Compound & Symmetry & Method & Remark & Result \\
\hline
Au8Mg2V & C2/m & r2SCAN meta-GGA & - & E_f -0.29 eV per atom \\
InLuRh & Pnma & r2SCAN meta-GGA & metallic, and in good metals electrons carry most of the heat & B/G 4.27; longitudinal sound velocity 3.72 km/s; transverse sound velocity 1.57 km/s; mean sound speed 1.77 km/s; Debye temperature θD 194 K; κ_min 0.51 W/(m·K) \\
Mn4RuTa5 & P4/mmm & r2SCAN meta-GGA & - & bare Drude plasma energy 4.04 eV; lowest principal unscreened plasma frequency 3.40 eV; energy of the lowest plasmon mode 22.38 eV; opaque-surface solar absorptance α_sol 44 %; light transmittance τv of a 10 nm layer 12 %; energy width ΔE of the hyperbolic window 0.00 eV \\
F9Rb5U & Cmc2_1 & r²SCAN+U & - & shortest U–F bond length 2.25 Å; shortest Rb–F bond length 2.72 Å \\